formula & case & functional & remark & ¹⁷O quadrupolar coupling constant C_Q [MHz] \\
\hline
low-density a-InGaZnO$_{4}$ (ρ = 5.24 g/cm³) & O atom (bonded to 2 Ga and 2 Zn; 2.84 Å from the defect) at an O vacancy holding one H (charge +1; as H on metal; the missing O was bonded to 2 Ga and 1 Zn; nearest metals Ga at 1.8 Å, Zn at 2.0 Å, Ga at 2.7 Å, Zn at 3.1 Å and Zn at 3.6 Å) & LAK on r²SCAN geometries & such values missed their lab check; a learned potential made the glass & 2.27 \\